First-principles data

RPBE predicts that a single Cu adatom on Cu(110) with the in-plane lattice expanded by 3% in both directions (remark: the same calculation in r2SCAN+rVV10 missed its lab check on metal adatoms) has a ΔE$_{ads}$ from the free atom (negative = exothermic) of -2.806 eV.
r2SCAN+rVV10 gives a single Ru adatom on Ru(10-10) (remark: this method missed its lab check on metal adatoms; functionals disagree on its spin; the slab's magnetism may be an artefact) a ΔE$_{ads}$ from the free atom (negative = exothermic) of -5.788 eV.